Simulation summary

HISS gives Na$_{4}$GaI$_{5}$ (space group C2/m, no. 12) a theoretical direct band gap of 4.279 eV.
DFT-HSE06 gives the (11-20) surface of CsSmS2 (space group R-3m) (4.2 Å film) a highest spin magnetic moment among all atomic sites of 4.971 μB.
HISS predicts that gallium(III) sulfide (space group Cmc2$_{1}$, no. 36) has a theoretical band-gap energy of 3.20 eV. In the lab, Ga2S3 (α, monoclinic, Cc) shows an optical gap of 3.44 eV.
DFT-r2SCAN gives Cs4KRb3Hg4Te4 (space group P222) a formation energy from the elements of -0.92 eV per atom.